Simulation summary

Q: What does AM05 give for CoTiF6 (Fm-3m) (-4.5% biaxial strain in the (001) plane, other dimensions held) (remark: not the ground state)?
A: The magnetic moment per atom is 0.38 Bohr magnetons per atom.